First-principles data

Within PBE, rhombohedral PbSnSTe (R3m) ((11-20) biaxial strain, ε = +2.4%) is found to have a lattice constant a of 4.442 Å, a lattice constant c of 22.09 Å, a density of 6.541 g/cm³, a mean distance to the nearest neighbour of 2.970 Å, a shortest distance from S to its first shell of neighbours of 2.890 Å and a longest distance from S to its first shell of neighbours of 3.292 Å.